{"formula": "Y4RuZn3", "sg": "P4/mmm", "xc": "WC", "mean density of states in a window of roughly ±0.2 eV centred on EF [states/eV per atom]": 0.856}
{"formula": "Nb2CrMn", "sg": "Fm-3m", "xc": "r²SCAN-L", "mean density of states in a window of roughly ±0.2 eV centred on EF [states/eV per atom]": 0.853}
{"formula": "Ni2CuAl", "sg": "I4/mmm", "case": "+1% biaxial strain in the (001) plane", "xc": "mBEEF", "mean density of states in a window of roughly ±0.2 eV centred on EF [states/eV per atom]": 0.296, "⟨vF⟩ [10⁵ m/s]": 7.265, "strain-induced change in total energy [meV atom⁻¹]": 1.294, "average in-plane stress (σxx + σyy)/2 (tensile > 0) [GPa]": 1.619}
{"formula": "GaInZn₂Ag₄", "sg": "Cmmm, No. 65", "case": "+1.5% [001] uniaxial strain, lateral dimensions fixed", "xc": "HSE06", "mean density of states in a window of roughly ±0.2 eV centred on EF [states/eV per atom]": 0.253}